Relaxed structures from a DFT study of interstitial O near the interface of amorphous HfO2 on amorphous Al2O3

They can include metastable forms and reference structures, such as a clean host or a free molecule. Learned potentials proposed many of the starting structures, and made any amorphous part.

A periodic cell (Al104Hf80O317, charge -2), relaxed in HSE06:
501
Lattice="11 11 0 -11 11 0 0 0 23.3476" pbc="T T T"
Al -3.222 5.739 0.013
Al 3.322 7.18 0.03
Al -3.224 16.733 0.007
Al 3.304 18.184 0.018
O 0.752 15.539 0.143
O 0.767 4.531 0.159
Hf 0.033 17.581 0.241
Hf 0.052 6.561 0.263
Hf 1.193 20.541 0.329
Hf 1.182 9.52 0.353
Hf -6.292 13.305 0.439
Hf 4.699 13.301 0.426
O -1.32 3.076 0.522
O 3.781 5.473 0.529
O -8.595 11.205 0.501
O 2.397 11.188 0.516
O -1.329 14.081 0.495
O 3.749 16.476 0.52
O -3.86 7.276 0.625
O 7.115 7.26 0.629
Hf -2.834 12.85 0.798
Hf 8.17 12.832 0.793
Hf -6.477 10.013 0.975
Hf 4.505 10.018 0.972
Hf -2.929 8.96 1.097
Hf 8.043 8.963 1.073
O -0.976 19.236 1.136
O 1.743 7.628 1.173
O -0.951 8.228 1.161
O 1.728 18.638 1.151
O -6.582 7.834 1.331
O 4.422 7.838 1.35
O -2.408 10.994 1.463
O 8.588 10.979 1.46
O -3.535 4.986 1.609
O -3.546 15.982 1.604
O 1.008 1.974 1.674
O 1 12.966 1.679
O -4.684 9.839 1.808
O 6.3 9.848 1.798
Hf -5.665 5.821 1.866
Hf 5.356 5.834 1.889
O 5.044 14.762 1.941
O -0.811 5.645 2.024
O -6.603 12.126 1.977
O 4.372 12.146 1.979
O -5.941 14.754 1.966
O -0.838 16.641 2.002
Hf 0.067 14.796 2.147
Hf 0.067 3.786 2.183
O 0.835 9.886 2.345
O 0.829 20.921 2.31
O 7.005 12.743 2.539
O -7.622 9.93 2.605
O 3.389 9.941 2.622
O -3.962 12.754 2.582
Hf -8.649 11.746 2.741
Hf 2.343 11.74 2.757
O 1.629 4.438 3.074
Hf 2.909 8.002 3.09
O 1.61 15.435 3.082
Hf 2.868 18.991 3.061
Hf -0.382 19.426 3.137
Hf -0.344 8.34 3.16
O -2.559 9.038 3.173
O 8.417 9.041 3.164
O 3.899 6.274 3.334
Hf -2.572 16.273 3.347
O 3.861 17.262 3.298
Hf -2.584 5.245 3.364
Hf -3.615 10.905 3.395
Hf 7.365 10.91 3.391
O -4.422 6.45 3.508
O -1.469 14.469 3.496
O -4.393 17.463 3.526
O -1.457 3.486 3.567
Hf 5.3 13.628 3.646
O 1.187 7.216 3.721
Hf -5.679 13.643 3.676
O 1.123 18.27 3.697
O -7.486 12.83 4.117
O 3.499 12.816 4.137
O -1.584 6.953 4.19
O -1.589 17.978 4.172
O -3.911 3.933 4.344
O 8.994 11.596 4.412
O -9.724 11.892 4.425
O -3.899 14.949 4.35
O -2.005 11.564 4.466
O 1.279 11.847 4.455
Hf 2.612 5.147 4.642
O -6.472 15.233 4.624
O 4.533 15.23 4.613
Hf 2.636 16.118 4.633
Hf -3.537 7.915 4.739
O -4.64 9.726 4.719
O 6.371 9.73 4.744
Hf 7.494 7.949 4.8
O -7.754 8.534 4.92
O 3.284 8.554 4.947
O -0.233 9.142 4.991
O 6.451 12.51 5.043
O -0.272 20.206 4.959
O -4.496 12.515 5.113
Hf -2.573 13.506 5.054
Hf 8.37 13.479 5.117
Hf -0.212 11.09 5.493
Hf 10.762 11.15 5.464
O 1.893 3.504 5.561
O 1.934 14.476 5.58
Hf -5.282 5.539 5.69
Hf -5.271 16.548 5.667
O -3.252 6.011 5.75
O -3.234 17.024 5.762
O -5.221 7.57 5.886
O 5.783 7.566 5.9
Hf -6.352 9.261 6.026
O -0.957 15.971 6.031
O 1.31 17.014 6.025
Hf -0.466 18.142 6.032
O 1.336 6.042 6.073
Hf -0.463 7.17 6.112
Hf 4.681 9.258 6.087
O -6.788 11.248 6.068
O 4.212 11.242 6.093
Hf -8.344 12.627 6.078
Hf 2.664 12.601 6.121
O -0.747 2.08 6.234
O -0.938 5.097 6.166
O -2.424 8.591 6.224
O -0.702 13.049 6.19
O -2.396 19.56 6.313
O 3.799 16.893 6.437
O 3.82 5.854 6.489
O -9.542 11.025 6.781
O 1.429 10.993 6.824
O -2.943 3.2 6.944
O -2.893 14.117 6.923
Hf 0.628 4.082 7.044
O -6.623 13.789 6.998
O 4.396 13.804 7.016
Hf 0.628 15.082 6.992
O 7.751 11.82 7.203
Hf -5.344 12.204 7.212
Hf 5.686 12.199 7.191
O 0.925 8.188 7.342
O 9.963 10.59 7.327
O 0.922 19.212 7.25
O -1.086 10.601 7.417
Hf -2.559 5.103 7.519
O -3.272 11.777 7.538
O -4.713 15.966 7.529
Hf -2.548 16.056 7.464
O -4.731 5.04 7.58
Hf -3.065 9.797 7.606
Hf 2.506 17.942 7.649
Hf 2.551 6.924 7.706
Hf 8.022 9.83 7.738
O -5.105 10.064 7.686
O 5.927 10.134 7.747
O 1.69 2.435 7.8
O -7.303 8.662 7.835
O 1.621 13.391 7.828
O -1.222 17.722 7.828
O -1.422 6.938 7.881
O 3.71 8.671 7.878
Hf -1.672 1.724 8.134
Hf -1.564 12.751 8.095
Hf 0.663 20.945 8.296
O -0.938 3.777 8.427
O 1.505 5.286 8.426
Hf 0.675 9.933 8.381
O -0.91 14.748 8.41
O 1.56 16.252 8.356
Hf -6.125 15.019 8.64
O -7.092 11.724 8.652
O 3.864 11.768 8.674
Hf 4.919 14.988 8.683
O -5.003 13.339 8.937
O 6.027 13.29 8.952
O 7.997 8.448 9.135
O 0.08 0.907 9.235
O 4.115 5.881 9.325
O -2.607 9.221 9.402
Hf -6.704 9.866 9.424
O 0.005 11.785 9.38
O 4.117 16.894 9.351
Hf 4.297 9.913 9.481
O -2.6 16.395 9.521
O -2.593 5.469 9.577
O 8.68 10.762 9.566
Hf -8.768 12.612 9.584
Hf 2.249 12.671 9.625
O 3.167 3.494 9.71
O -8.873 10.305 9.727
O 3.205 14.519 9.69
O 2.13 10.314 9.773
Hf -1.561 18.233 9.804
O 2.049 18.278 9.847
Hf -1.563 7.326 9.893
O 2.181 7.258 9.935
O -0.015 8.69 9.923
O -0.094 19.758 9.876
O -2.221 2.299 10.004
O -2.112 13.125 10.006
O -5.185 8.419 10.053
O 5.731 8.475 10.089
Hf 2.163 5.192 10.332
Hf 2.151 16.246 10.277
O -5.134 10.907 10.431
O 5.856 10.907 10.504
O 0.824 14.723 10.543
Hf -1.391 15.004 10.519
O 0.706 3.793 10.627
Hf -1.42 4.046 10.554
O -5.375 14.965 10.794
O 5.68 14.962 10.794
Hf -6.38 7.056 10.914
Hf 4.562 7.115 10.893
Hf 7.42 9.614 10.902
Hf 5.669 12.842 10.924
Hf -5.38 12.864 10.878
O -0.467 6.077 11.043
Hf 10.039 11.692 11.048
O -0.434 16.941 10.996
Hf -3.74 9.584 11.098
O -7.403 8.836 11.173
O -7.251 12.451 11.223
O 3.586 8.903 11.261
Hf -0.782 11.816 11.312
O 3.753 12.513 11.251
Hf 1.471 19.877 11.289
Hf 1.51 8.835 11.354
O 1.314 1.407 11.488
O -2.621 7.85 11.527
O -2.444 18.921 11.532
O 1.311 12.418 11.592
O -2.735 11.245 11.79
O 3.204 5.925 12.026
O 6.214 6.487 11.987
O 8.252 11.289 11.982
O -2.735 15.381 12.034
Al -4.451 15.742 12.035
O 3.198 16.963 11.993
O -2.691 4.397 12.133
Al -4.438 4.642 12.128
O -4.808 6.405 12.065
O 0.001 10.09 12.134
O -0.801 13.674 12.124
O -0.088 21.18 12.13
O -0.877 2.399 12.182
Al 0.786 3.027 12.232
Al 0.902 14.151 12.226
Al -8.273 12.179 12.673
Al 2.764 12.195 12.723
O -4.524 13.04 12.703
Al -0.257 17.236 12.741
Al -0.262 6.231 12.801
O 6.471 13.169 12.755
O 1.095 18.437 12.781
O 1.115 7.397 12.859
O 6.878 9.105 12.913
Al -3.46 18.378 12.924
Al -3.5 7.287 13.004
O -4.183 9.049 13.015
O 0.514 4.667 13.122
O 0.688 15.76 13.091
O -8.879 10.431 13.164
O 2.212 2.877 13.318
O 2.139 10.47 13.261
Al -2.878 12.301 13.34
O 2.248 13.877 13.38
Al 8.173 12.279 13.465
O -1.91 17.28 13.545
O -1.93 6.332 13.615
Al 2.755 6.606 13.636
O -6.769 11.626 13.638
O 4.261 11.652 13.636
Al 2.7 17.617 13.603
O -1.165 11.714 13.692
O -4.418 15.572 13.826
O -4.378 4.57 13.93
Al 0.356 10.661 13.893
Al 0.31 21.635 13.868
Al -2.588 4.518 14.037
O -7.466 8.177 13.988
O 3.531 8.198 14.005
Al -2.628 15.524 13.961
Al -7.456 10.004 14.242
Al -5.385 12.517 14.187
Al 5.613 12.574 14.202
Al 3.608 10.026 14.265
O 9.596 11.432 14.3
O -2.369 13.784 14.287
O -2.308 2.779 14.376
O 4.389 5.878 14.467
O -3.99 11.44 14.528
O 4.376 16.84 14.486
Al 1.49 4.058 14.645
Al 6.858 9.706 14.584
O 6.942 11.487 14.573
O 6.776 7.321 14.702
Al -4.185 9.675 14.678
Al 1.519 15.085 14.672
O 0.855 1.206 14.797
O -4.255 7.293 14.768
O 0.858 12.188 14.925
Al -0.78 13.104 14.911
Al -6.123 7.508 15.018
Al 4.914 7.548 14.997
Al -0.763 2.104 15.066
O 1.948 5.803 15.051
Al -5.609 15.606 15.099
O 1.943 16.842 15.064
O -0.182 9.627 15.227
Al 5.391 15.604 15.167
O 0 20.514 15.167
O -5.849 9.488 15.293
O 5.198 9.485 15.258
O -0.171 14.8 15.329
O -0.158 3.815 15.415
O -5.776 13.795 15.368
O 8.271 9.194 15.548
O 5.219 13.79 15.45
O -2.779 9.162 15.626
O -2.561 5.194 15.843
O -7.957 10.801 15.758
O 3.128 10.855 15.783
O -2.579 16.155 15.782
Al -2.791 7.287 15.901
Al -2.794 18.363 15.868
O 2.39 3.172 15.955
Al -8.833 12.333 16.001
Al 2.205 12.363 16.036
O 2.399 14.209 15.992
Al 9.424 10.538 16.102
O -1.021 7.077 16.236
O -1.047 18.058 16.224
Al -1.681 10.406 16.348
O -1.369 12.202 16.319
Al -0.776 16.172 16.421
Al -0.743 5.188 16.476
Al 0.051 8.451 16.519
Al 0.037 19.435 16.517
O -1.097 1.333 16.598
O -6.692 7.333 16.683
O 4.298 7.333 16.655
Al 2.285 6.255 16.785
Al 2.256 17.248 16.805
O -5.16 15.873 16.855
O 5.86 15.896 16.908
Al -6.669 10.304 16.975
Al 4.349 10.325 17.018
O 1.629 7.924 17.146
Al -5.501 13.401 17.138
Al 5.542 13.387 17.21
O 1.609 18.895 17.173
O -5.713 11.727 17.302
Al -3.38 15.66 17.307
O 0.714 16.482 17.336
Al -3.362 4.674 17.371
O 0.74 5.524 17.373
O -3.761 13.845 17.36
O 7.279 13.864 17.409
O -3.661 18.172 17.447
O -3.64 7.168 17.499
O 8.012 11.043 17.492
O 5.334 11.712 17.465
O -0.669 20.755 17.531
O -0.655 9.701 17.64
O -2.996 10.973 17.603
Al -2.499 12.649 17.557
Al 8.575 12.68 17.624
O -8.534 12.542 17.716
O 2.499 12.563 17.746
Al 2.526 3.377 17.751
Al -5.387 7.626 17.807
Al 5.601 7.621 17.783
Al 2.537 14.399 17.782
O 3.192 5.156 17.857
O -1.41 15.374 17.938
O 3.185 16.177 17.894
O -1.392 4.415 17.993
O -5.482 9.344 18.009
O 5.516 9.331 17.992
O -8.044 10.07 18.188
O 2.947 10.082 18.196
Al 4.894 4.976 18.426
O -6.598 14.16 18.397
O 4.415 14.18 18.427
Al 4.893 15.997 18.459
Al 6.85 10.338 18.584
Al 2.115 8.664 18.683
Al -4.147 10.264 18.687
Al 2.095 19.669 18.679
O 1.177 3.543 18.948
Al 0.18 5.045 19.045
O 1.168 14.55 18.952
Al 0.146 16.046 19.017
O -3.391 16.142 19.04
O -3.377 5.15 19.103
O 5.293 6.581 19.141
O -1.872 13.053 19.123
O -1.849 2.089 19.203
O -5.698 6.6 19.177
Al -0.306 10.388 19.238
Al -8.326 11.514 19.225
Al 2.688 11.522 19.246
Al -2.999 18.011 19.219
Al -0.344 21.404 19.15
Al -2.994 6.999 19.285
O 7.642 8.927 19.423
O -1.282 6.929 19.543
O -3.366 8.885 19.506
O -10.15 11.631 19.541
O -1.287 17.892 19.483
Al -2.169 3.873 19.63
O 0.858 11.648 19.55
Al -2.192 14.85 19.567
O 0.627 20.001 19.615
O 0.683 9.002 19.678
O 3.058 7.94 19.949
O 1.124 6.273 19.974
O 1.101 17.265 19.953
O 3.022 18.951 19.962
O -4.307 11.444 20.079
O 6.707 11.458 20.067
Al 0.994 2.299 20.191
Al 1.004 13.318 20.202
O -8.249 12.998 20.265
O 2.754 13.009 20.284
O -5.657 15.452 20.251
O 5.35 15.464 20.28
O -1.55 10.794 20.392
O 9.442 10.789 20.359
Al -7.034 14.229 20.379
Al 3.974 14.235 20.391
Al -0.014 18.574 20.43
Al 0.014 7.574 20.473
O -7.222 10.662 20.523
O 3.774 10.665 20.531
Al -2.743 12.291 20.517
Al 8.256 12.3 20.543
O -0.746 15.232 20.541
O -0.713 4.259 20.575
Al 2.701 6.333 20.792
O -3.181 14.048 20.828
Al 2.672 17.335 20.78
Al 5.734 6.118 20.947
O 7.841 14.074 20.892
O -3.756 18.046 20.923
Al -5.282 6.118 20.988
O -3.751 7.014 21
O 2.986 4.553 21.124
Al 7.25 8.784 21.129
Al -7.028 8.913 21.141
Al 3.983 8.912 21.14
O 2.977 15.559 21.116
Al -3.759 8.748 21.213
Al -5.725 11.331 21.244
Al 5.288 11.324 21.233
O -5.938 13.269 21.414
O 5.069 13.272 21.417
O -5.345 9.4 21.533
O 5.664 9.41 21.503
Al -4.617 14.515 21.623
O -6.686 6.994 21.71
O 4.334 6.986 21.706
Al 6.383 14.523 21.652
O 0.497 2.432 21.909
O 0.489 13.434 21.91
Al 9.539 10.62 22.1
Al -1.471 10.651 22.139
O 0.052 19.094 22.142
O 0.079 8.096 22.183
O -2.536 12.034 22.295
O 8.478 12.009 22.299
Al -0.611 3.886 22.375
O -4.604 5.131 22.418
O 1.956 6.37 22.439
O -2.62 9.333 22.438
O 8.364 9.321 22.408
Al -0.625 14.892 22.35
O -4.562 16.132 22.358
O 1.934 17.375 22.425
O -1.558 5.549 22.747
O -1.565 16.551 22.724
O -7.873 8.996 22.782
O 3.136 8.986 22.787
Al 2.522 4.596 22.904
O -10.938 10.953 22.861
O 0.062 10.963 22.89
Al 2.504 15.594 22.894
O -5.823 11.415 23.021
O 5.162 11.41 23.014
O -8.153 13.837 23.232
O 2.833 13.832 23.224
Al 1.369 1.607 23.285
Al 1.354 12.589 23.289
O 6.624 13.743 23.291
O -4.374 13.759 23.284
